Calculated properties

| formula | symmetry | system | functional | remark | energy of formation [eV per atom] |
|---|---|---|---|---|---|
| tetragonal O₂SeY₂ | I4/mmm, No. 139 | - | LDA | - | -3.4 |
| rhombohedral GaInSe₂ | R3m, No. 160 | - | MACE-MPA-0+D3(BJ) (machine-learned potential) | - | -0.5 |
| orthorhombic Cd₅S₄Se | Immm, No. 71 | - | LDA | - | -0.6 |
| monoclinic C₃Nb₂Ta | C2/m, No. 12 | - | PET-OMat-S (machine-learned potential) | - | -0.5 |
| IrCo3 | P-6m2 | - | PBEsol | - | 0.1 |
| tetragonal Cu₃S₅Zn₂ | I4/mmm, No. 139 | - | SevenNet-l3i5 (machine-learned potential) | - | -0.2 |
| tetragonal Hf₂N₅Ti₂V | I4mm, No. 107 | - | LAK | doubtful: it includes the strain energy of another functional's geometry | -1.7 |
| trigonal Al₂C₄Hf₃Ta₃ | P3m1, No. 156 | - | r²SCAN+rVV10+SOC | doubtful: it includes the strain energy of another functional's geometry | -0.8 |
| rhombohedral N₇Sc₄Y₃ | R-3m, No. 166 | ordering with R-3m symmetry, 14% of pairs unlike | PBE | - | -1.8 |
| orthorhombic FeO₄Ta | F222, No. 22 | - | PBE | - | -2.2 |
| CdHgTe2 | P-4m2 | - | PBEsol | - | -0.2 |
| Ti2Nb3VN6 | Cm | - | PBE | - | -1.3 |
| trigonal CGeOSr | P3m1, No. 156 | - | r²SCAN+rVV10 | - | 0.1 |
| tetragonal As₂B₅P₂Sb | I-4m2, No. 119 | - | SCAN | doubtful: it includes the strain energy of another functional's geometry | -0.1 |
| orthorhombic B₅GaN₄Sb₂ | Amm2, No. 38 | - | r²SCAN+D3(BJ) | doubtful: it includes the strain energy of another functional's geometry | 0.2 |
| Ba2LaNbO6 | C2/m | - | PBEsol | - | -3.1 |